DFT results

Cu (space group Fm-3m, cubic), kink on the close-packed B-type step (triangular microfacet) on the (111) surface, from the unreconstructed (9 11 5) vicinal surface, kink spacing 6.3 Å, terrace width 7.3 Å by DFT (PBEsol) (remark: the same calculation in r2SCAN+rVV10 missed its lab check; not converged with the slab's thickness or the k-mesh) => kink energy 153 meV, estimated mean kink–kink distance for noninteracting thermal kinks at T = 25 °C 50 nm, estimated mean kink–kink distance for noninteracting thermal kinks at T = 200 °C 5.7 nm, estimated mean kink–kink distance for noninteracting thermal kinks at T = 400 °C 2.0 nm
Mo (space group Im-3m), kink in the step along [1-11] on the (110) surface, unreconstructed, from the vicinal (13 11 -4) and (11 7 -2) surfaces with kinks 9.0 and 7.2 Å apart and terraces 9.2 and 8.6 Å wide, mean of its two sorts of kink by DFT (PBEsol) (remark: the same calculation in r2SCAN+rVV10 missed its lab check) => kink energy 302 meV, estimated mean kink–kink distance for noninteracting thermal kinks at T = 25 °C 17000 nm, estimated mean kink–kink distance for noninteracting thermal kinks at T = 200 °C 230 nm, estimated mean kink–kink distance for noninteracting thermal kinks at T = 400 °C 25 nm